Calculated properties

1. Al2Ga2P2BiSb (Pmm2): vdW-DF3-opt1 atomic volume 25.2 Å³ per atom
2. cubic LuAl (#221): PET-OMAD-S (machine-learned potential) atomic volume 21.2 Å³ per atom
3. rhombohedral In3GaSe2S2 (#160): r²SCAN+D3(BJ) atomic volume 26.7 Å³ per atom
4. rhombohedral InGa3AlSb5 (#160): GGA-PBEsol atomic volume 29.9 Å³ per atom